First-principles data

bare (0001)-oriented ruthenium surface, surface Ru atom (bonded to 9 Ru, and to N of the adsorbate; 0.1 Å above the adsorbate-free surface's top heavy atom; one of 4 alike) beside intact adsorbed W(NtBu)2(NMe2)2, coverage 0.63 × 10¹⁴ cm⁻²
functional: r2SCAN+rVV10
remark: partly dissociated, with a bond stretched by over 18%; at best metastable, as a reacted form is lower
smallest bonded Ru–Ru distance: 2.58 Å
max. Ru-Ru bond distance: 2.79 Å
d(Ru–N_ads): 2.15 Å